DFT results

compound & system & functional & remark & ⟨d⟩ of the stretching bonds [Å] \\
\hline
α-cristobalite SiO$_2$(101) surface with 4.9 single silanol groups per nm² & band of the O-H stretch of hydrogen-bonded OH bonded to Si (the higher in wavenumber of 2 such; one mode per cell) at the reacting site after the step O-H* + SiMe2(NMe2)2 → O-SiMe(NMe2)2* + CH4, 1.6 nm² supercell & rev-vdW-DF2 & the product may have lower forms & 0.987 \\
clean 2×1-reconstructed Si(001) surface & band of the antisymmetric C-H stretch of CH3 bonded to Si (2 modes per cell) at the reacting site after the step SiH3CH3(g) → SiH2CH3* + H* (at the two atoms of one dimer (bare Si and bare Ge)), 2.4 nm² supercell & rev-vdW-DF2 & the product may have lower forms & 1.103 \\